compound & space group & method & remark & highest zone-center phonon [cm⁻¹] \\
\hline
Zn4TeSe2S & I-42m & r²SCAN & without LO-TO splitting & 291 \\
MgTi3N & Pm-3m & r²SCAN & without LO-TO splitting & 602 \\
Mg2ScCr3S8 & R-3m & r²SCAN & without LO-TO splitting & 382 \\
Cu2HgGeSe3S & Cm & r²SCAN & without LO-TO splitting & 336 \\
Cs2Ni(NO3)4 & P-1 & r2SCAN+U & without LO-TO splitting & 1544 \\
GaInZnS4 & I-4 & r²SCAN & without LO-TO splitting & 351 \\
FeZr3F15 & R-3c & r2SCAN+U & without LO-TO splitting & 648 \\
TiFeF6 & P-1 & r2SCAN+U & without LO-TO splitting & 633 \\
Co2TeO3F2 & Pnma & r2SCAN+U & without LO-TO splitting & 793 \\
C4H4ON2S & P-1 & r2SCAN+rVV10 & without LO-TO splitting & 3216 \\
C5H5N2NaO4 & P-1 & r2SCAN+rVV10 & without LO-TO splitting & 3612 \\
Cr2FeAgO8 & P-3m1 & r2SCAN+U & has imaginary modes; without LO-TO splitting & 1024 \\